Mg6Cd2CN (space group P4/mmm); SevenNet-0 (machine-learned potential); second-order elastic constant C$_{44}$: 26.62 GPa; ν$_{H}$: 0.326; polycrystalline longitudinal elastic wave velocity v$_{l}$: 5.211 km/s; transverse acoustic velocity v$_{T}$ in polycrystalline form: 2.650 km/s; Debye temperature from elastic constants: 340.4 K